{"formula": "trigonal BaV2PdO8", "sg": "P-3", "case": "-2% (11-20) biaxial strain", "xc": "DFT (PBEsol)", "energy difference ΔE with respect to the unstrained lattice [meV atom⁻¹]": 3.471, "mean biaxial stress (tension positive) [GPa]": -2.027}
{"formula": "orthorhombic Ru2PtNi", "sg": "Cmmm", "xc": "DFT (PBEsol)", "lowest Γ-point phonon frequency excluding acoustic modes (imaginary reported as negative) [cm⁻¹]": 89.00, "electron-phonon coupling constant λ": 0.624, "electronic MFP λ_e (T = 300 K) [nm]": 3.469}
{"formula": "tetragonal HfAuAg2", "sg": "I4/mmm", "xc": "PET-OMat-S (machine-learned potential)", "compression modulus [GPa]": 127}
{"formula": "cubic CaAu5", "sg": "F-43m", "xc": "DFT (PBEsol)", "formation energy per atom [eV atom⁻¹]": -0.40}